First-principles data

With transition-state theory on ωB97M-V//PBE0-D3(BJ) with Lindemann falloff, we obtain for the gas-phase reaction Ru(dmpd)2 → Ru(CH3C(CH2)CHC(CH2)CH2) + Hdmpd (Hdmpd: 2,4-dimethyl-1,3-pentadiene, dmpd: 2,4-dimethylpentadienyl) (remark: this method missed its lab check on main-group rates; the saddle lies below the separated products) a log10 of an upper bound on the rate constant in s⁻¹ (300 °C, in 100 Pa of N2) of -14.0.
With ωB97M-V//ωB97X-D3(BJ), we obtain for gaseous WCl5(OH) (name: pentachloro(hydroxo)tungsten) a Cl 3p share of the orbital emptied by vertical ionization of 98 % and a root-mean-square radius of the orbital emptied by vertical ionization of 2.0 Å.
With r2SCAN+rVV10, we obtain for lone Al adatom on a suspended 1H-MoS₂ sheet, one layer thick, strained 2% in biaxial tension, with two nearest S vacancies on opposite surfaces (TS for passing through the sheet) a distance from the sheet's mid-plane of 1.00 Å, a Bader charge of Al of 1.27 e, a Hirshfeld moment of Al of 0.01 μB, a net spin moment of 1 μB, a shortest Al-S distance of 2.38 Å and a shortest Al-Mo distance of 2.47 Å.
Calculations on a Li_Al center in alpha-Al₂O₃ [#167] (Δμi = 0 for all elements, relative to the elemental phases) with r2SCAN with HSE06 band edges (remark: not checked against measurements) yield a formation energy with Fermi level in mid gap of 2.90 eV and a most stable charge with Fermi level in mid gap of -2 e.
Calculations on a free pair of neutral silicon and tungsten atoms (lowest state found, E(AB) − E(A) − E(B)) with scalar-relativistic PBE0 (remark: not checked against measurements; lacks spin-orbit coupling, which matters here) yield an interaction energy (1.5 Å apart) of 10.93 eV, an interaction energy (1.6 Å apart) of 5.853 eV, an interaction energy (1.8 Å apart) of 0.265 eV, an interaction energy (2 Å apart) of -1.935 eV and an interaction energy (2.2 Å apart) of -2.726 eV.
With r2SCAN with HSE06 band edges, we obtain for N on O's site in HfZrO4 [P-1] (an ordered alloy, on the 2i site with 1 Hf + 2 Zr + 1 O neighbours at a mean 2.20 Å) (remark: the host's gap may be too narrow; this method missed its lab check) a transition level above valence band (+2/0) of 1.70 eV, a transition level below conduction band (+2/0) of 3.68 eV, a transition level above valence band (0/-1) of 2.05 eV and a transition level below conduction band (0/-1) of 3.33 eV.
With binary-encounter-Bethe (BEB) theory on Hartree-Fock orbitals with an ωB97M-V threshold, we obtain for gaseous Al(allyl)2 (name: bis(allyl)aluminium) (remark: not checked against measurements) an electron-impact ionization rate coefficient (Maxwellian electrons, kT = 2 eV) of 1.4e-15 m³/s, an electron-impact ionization rate coefficient (Maxwellian electrons, kT = 3 eV) of 7.3e-15 m³/s, an electron-impact ionization rate coefficient (Maxwellian electrons, kT = 5 eV) of 3.4e-14 m³/s and an electron-impact ionization rate coefficient (Maxwellian electrons, kT = 10 eV) of 1.5e-13 m³/s.
With r2SCAN+rVV10, we obtain for wurtzite AlN co-doped with Mg (16.7% of cation sites) and Si (16.7% of cation sites) ((0001) epitaxial film, +3% biaxial strain, alloy modeled by one Al₃₂Mg₈Si₈N₄₈ SQS) a mean Born effective charge of Al (perpendicular to c) of 2.57 e, a mean Born effective charge of Al (along c) of 2.74 e, a mean Born effective charge of Mg (perpendicular to c) of 1.83 e, a mean Born effective charge of Mg (along c) of 2.02 e, a mean Born effective charge of Si (perpendicular to c) of 3.10 e and a mean Born effective charge of Si (along c) of 3.17 e.
With r2SCAN on r2SCAN+rVV10 geometries, we obtain for 2H-stacked WS₂ (P63/mmc) in which nitrogen substitutes for 1.56% of the sulfur atoms (impurity density 5.7×10²⁰ cm⁻³) (layered crystal in bulk form, neutral dopant superlattice, r2SCAN+rVV10 cell parameters of the undoped host, SOC excluded) (remark: not checked against measurements; the mass is rough, as the band is strongly mixed) a band velocity relative to the undoped band's (corrected for the array's band folding, at the Fermi surface) of 0.83.
Calculations on SiMe3(NHSiMe3) adsorbed on bare Cu(111) (0.67 intact molecules per nm²) with r2SCAN+rVV10 yield a deformation energy of the surface of 0.00 eV, a deformation energy of the adsorbate of 0.05 eV, an interaction energy of the deformed adsorbate and surface of -0.83 eV and a nonlocal dispersion term of the adsorption energy of -0.58 eV.
With r2SCAN, we obtain for Rh-site Os at the (111) ISF in Rh [#225] (remark: this method missed its lab check) a change in the fault energy per 1% of sites (estimated for a dilute random solution) of -6.0 mJ/m².
Calculations on the gas-phase reaction NbBr2 → NbBr + Br with a collision-limit estimate on r2SCAN-D4//PBE0-D3(BJ) (remark: not checked against measurements) yield a log10 of an upper bound on the high-pressure rate constant in s⁻¹ (200 °C) of -30.6, a log10 of an upper bound on the high-pressure rate constant in s⁻¹ (300 °C) of -22.5 and a log10 of an upper bound on the high-pressure rate constant in s⁻¹ (400 °C) of -16.7.
Calculations on Ga₀.₇₅Sc₀.₂₅N:B (4.17 cat%), layered hexagonal structure with the layers fixed flat (stress-free, Ga₃₄Sc₁₂B₂N₄₈ SQS supercell, one configuration) with PBEsol (remark: the same calculation in HSE06 missed its lab check) yield a calculated band gap (counting any defect levels) of 1.6 eV.
Calculations on CH₂CO* dissociation to CHCO* + H* at the (111) surface of nickel with harmonic transition-state theory on optB88-vdW//rev-vdW-DF2 (remark: the same calculation in rev-vdW-DF2 missed its lab check on barriers) yield a log10 of the forward rate constant in s⁻¹ (200 °C) of 8.8, a log10 of the forward rate constant in s⁻¹ (300 °C) of 9.6, a log10 of the forward rate constant in s⁻¹ (400 °C) of 10.2, a log10 of the backward rate constant in s⁻¹ (300 °C, per site at unit coverages) of 5.8 and a log10 of the reaction probability per collision from the gas (300 °C) of 0.0.
Calculations on the F_O–Al_Ga pair in monoclinic Ga₂O₃ (charge +1, on the Ga site with 6 O at 1.94 to 2.07 Å and the O site with 3 Ga at 1.84 to 1.94 Å, atom: F with 2 Ga at 1.95 to 2.25 Å and 1 Al at 2.02 Å, part of the defect) with r2SCAN ΔSCF (remark: such values missed their lab check, which had only other elements) yield a core-level F 1s binding-energy shift (relative to F on O's site at charge +1) of 0.24 eV, an initial-state part of the F 1s shift (relative to F on O's site at charge +1) of 0.09 eV and a final-state (screening) part of the F 1s shift (relative to F on O's site at charge +1) of 0.15 eV.
Calculations on cubic (zinc blende) Al₀.₇₅Sc₀.₂₅N with 8.33% cation substitution by Hf and 8.33% anion substitution by C (stress-free, Al₃₂Sc₁₂Hf₄C₄N₄₄ SQS supercell, one configuration) with r2SCAN+rVV10 yield an effective coordination number of Al of 4.0, a mean bond length of Al of 1.924 Å, an effective coordination number of Sc of 4.0, a mean bond length of Sc of 2.076 Å, an effective coordination number of Hf of 4.0 and a mean bond length of Hf of 2.064 Å.
With r2SCAN, we obtain for a Ge_Mg center in rock-salt MgO (q = +2) (remark: such values missed their lab check) an initial-state O 1s binding-energy shift from the perfect crystal (mean over 6 atoms 1.9 Å from the defect's centre) of 1.83 eV.
Calculations on an Ir_Hf center in monoclinic HfO₂ [#14] (ground-state configuration in each charge state) with HSE06 (remark: the spin is unsure; not checked against measurements) yield a relaxation volume (charge +1, Fermi level at the valence band top) of -5.4 Å³, a relaxation volume (charge +1, Fermi level at the conduction band bottom) of -5.3 Å³, a slope of the formation energy with tensile biaxial strain in the (001) plane (charge +1, Fermi level at the valence band top) of 100 meV/% and a slope of the formation energy with tensile strain under uniaxial stress along [100] (charge +1, Fermi level at the valence band top) of 45 meV/%.
Calculations on Cl⁺ fragment ion production via e⁻ + HfF₂Cl₂ → HfF₂Cl + Cl⁺ + 2e⁻ in the gas phase with B2GP-PLYP-D3(BJ)//ωB97X-D3(BJ) (remark: not checked against measurements) yield a thermochemical threshold energy at 0 K of 18.17 eV.
Calculations on a free pair of neutral carbon and cesium atoms (lowest-lying electronic state obtained) with scalar-relativistic r2SCAN yield a highest occupied orbital energy (1 Å apart) of -4.54 eV, a highest occupied orbital energy (1.1 Å apart) of -4.38 eV, a highest occupied orbital energy (1.2 Å apart) of -4.25 eV, a highest occupied orbital energy (1.3 Å apart) of -4.10 eV, a highest occupied orbital energy (1.4 Å apart) of -3.91 eV and a highest occupied orbital energy (1.5 Å apart) of -3.71 eV.
Calculations on the gas-phase reaction Mo(PF3)6 → Mo(PF3)5 + PF3 with PBE0-D3(BJ) (remark: the same calculation in ωB97M-V missed its lab check) yield a reaction enthalpy at 298 K of 188.4 kJ/mol and a reaction entropy at 298 K and 1 bar of 210 J/(mol K).
With HSE06 on r2SCAN geometries, we obtain for an O atom (bonded to 3 In; 2.79 Å from the defect) at interstitial H (charge -1; as H on metal; nearest metals Ga at 1.7 Å, In at 1.9 Å, In at 3.0 Å, Ga at 3.0 Å and In at 3.2 Å) in amorphous indium gallium zinc oxide with an atomic ratio of In:Ga:Zn = 2:1:2 (remark: such values missed their lab check; a learned potential made the glass; usually not the lowest form at this charge) a quadrupole coupling C_Q of ¹⁷O of 3.86 MHz.
With HSE06-D3(BJ)//r2SCAN+rVV10, we obtain for the etch step (*Si)SiH3 + H(g) → *Si• + SiH4(g) (H• breaking the last Si-Si back bond) on H-Si(111) surface with each top Si atom singly terminated (supercell cross-section 1.15 nm²) (remark: its k-points omit Γ, so the gap may be too wide) a calculated gap of the thin slab with its surface states (before the step) of 1.85 eV, a highest occupied level of the slab (before the step, relative to vacuum) of -5.28 eV, a lowest unoccupied level of the slab (before the step, relative to vacuum) of -3.43 eV, a calculated gap of the thin slab with its surface states (after the step, with any gaseous product gone) of 1.50 eV, a highest occupied level of the slab (after the step, with any gaseous product gone, relative to vacuum) of -5.30 eV and a lowest unoccupied level of the slab (after the step, with any gaseous product gone, relative to vacuum) of -3.80 eV.
Calculations on ZrO₂ in the tetragonal P42/nmc phase with 3.12% indium and 3.12% tantalum substitution on the cation sublattice (stress-free, Zr₃₀InTaO₆₄ SQS supercell, one configuration) with r2SCAN+rVV10 yield an effective coordination number of In of 6.1, a mean bond length of In of 2.180 Å, an effective coordination number of Zr of 6.6, a mean bond length of Zr of 2.153 Å, an effective coordination number of Ta of 4.6 and a mean bond length of Ta of 1.948 Å.